Computed values

[rev-vdW-DF2] Ni(CO)2 on the Ni/Si-terminated (111) surface of NiSi: shortest Ni-Si distance (adsorbate Ni, surface Si) = 2.39 Å, shortest adsorbate-surface Ni-Ni bond length = 2.71 Å, maximum Ni-C bond length within the adsorbate = 1.81 Å, C–O bond length in the adsorbate = 1.15 Å